Calculated properties

Compound & Symmetry & System & Method & Remark & Result & observed \\
\hline
rhombohedral ordered Ga$_{0.75}$Al$_{1.25}$AsBi & #160 & - & r2SCAN & doubtful; metallic, and in good metals electrons carry most of the heat; the lattice part leaves out scattering by electrons, so may be too high & κ$_{L}$,c(300 K) 6.035 W/m·K & - \\
rhombohedral C5 Si2 Ti1 W2 & #160 & +3% uniaxial strain along [0001] & HSE12s+SOC & - & electronic density of states near the Fermi level (within about 0.2 eV) 0.276 states/eV per atom & - \\
Sr3BN3 & P4/mmm & - & r2SCAN & doubtful & directional harmonic mean hole mass ⟨1/m$_{h}$*⟩⁻¹ 0.612 m₀ & - \\
trigonal ordered Pb$_{2}$CdSe$_{2.5}$Te$_{0.5}$ & #164 & - & r2SCAN & without LO-TO splitting & highest Γ-point phonon frequency 155 cm⁻¹ & - \\
orthorhombic Ta-Nb-W compound Ta$_{2}$NbW$_{5}$ & #25 & - & MS-B86bl & - & E$_{form}$ 0.08 eV/atom & - \\
orthorhombic Ge1 N1 O2 Y1 & #74 & - & TASK & - & calculated smallest valence-to-conduction band gap at the same k-point 2.740 eV & - \\
In5As2Sb3 & Imm2 & - & r2SCAN+D4 & - & volume 32.1 Å3/atom & - \\
triclinic Mg2 O5 S1 Sc1 W1 & #1 & - & PBEsol & - & volume 12.2 Å3/atom & - \\
trigonal Al2 As2 B1 P1 & #156 & - & HSE12s & - & calculated smallest valence-to-conduction band gap at the same k-point 1.092 eV & - \\
Rh3CoGa2 & P2/m & - & LDA & doubtful: it includes the strain energy of another functional's geometry & E$_{form}$ -0.40 eV/atom & - \\
cubic copper sulfide (Cu$_{2}$S) & #224 & - & HSE06 & - & volumetric mass density 4.299 g cm⁻³; mean nearest-neighbour distance 2.153 Å; a-axis lattice constant 4.973 Å; mean bond length between the S site and its 4 nearest neighbours 2.153 Å & Cu2S (chalcocite, monoclinic, P21/c): density 5.7 g/cm³ \\
hexagonal Pt-Ag-Cu compound PtAg$_{2}$Cu$_{3}$ & #187 & - & PBEsol & without LO-TO splitting & highest Γ-point phonon frequency 225 cm⁻¹ & - \\
NbBSe & R-3m & - & r2SCAN+rVV10 & - & volume 15.1 Å3/atom & - \\
TaRu5Si4 & P4/mmm & +1.5% biaxial strain in the (110) plane, other dimensions held & GAM & doubtful & energy relative to the unstrained structure 10.41 meV per atom & - \\
monoclinic osmium aluminum oxide (OsAlO$_{4}$) & #14 & - & HSE06 & doubtful & volume 9.8 Å3/atom & - \\
tetragonal Pt-Cd-In compound PtCd$_{2}$In & #123 & - & PBEsol & - & volume 18.6 Å3/atom & - \\